formula	space group	case	theory	remark	surface energy σ [J/m²]
(3 2 0) orthorhombic BeGeN₂ surface	#33	-	r2SCAN	may be polar	2.36
(0001) rhombohedral Sc₆O surface	#148	-	r2SCAN+rVV10	-	1.52
(1 2 0) monoclinic BiHg₈Cd₇O₁₆ surface	#12	-	r2SCAN	-	0.36
Fe2NiB	Pnma	(110) surface	r2SCAN	-	2.58
(2 0 1) monoclinic Ta₂V₂C₃ surface	#12	-	r2SCAN	-	2.31
Zn2Ge2AsP3	C2	(100) surface	r2SCAN	-	0.91
(0 0 1) monoclinic AsTeSe₄ surface	#12	-	r2SCAN+rVV10	-	0.25
(0 3 1) orthorhombic Sc₇Co₂Te₂ surface	#44	-	r2SCAN	-	0.98